First-principles data

| Formula | Space group | Method | Result |
|---|---|---|---|
| InGeTe₃ | R3̄ | r²SCAN | calculated EP at the smallest direct gap 0.14 eV |
| B3 AlSb | - | r2SCAN+rVV10 | calculated EP at the smallest direct gap 17.72 eV; calculated absorption onset relative to the band gap 0.73 eV |